Q: What does PBEsol give for Ga4Sb3P (P-43m) (-4.5% uniaxial strain along [111])?
A: The DOS within ~0.2 eV of E_F is 0.043 states/eV per atom, the ΔE vs. the undeformed cell is 17.22 meV/atom and the applied uniaxial stress (σ > 0 for tension) is -4.623 GPa.

Q: What does r²SCAN give for ZrPd₃Au₂ (Cmmm) (+2% biaxial strain in the (001) plane, other dimensions held)?
A: The DOS within ~0.2 eV of E_F is 0.324 states/eV per atom, the ΔE vs. the undeformed cell is 14.03 meV/atom and the mean biaxial stress (tension positive) is 6.418 GPa.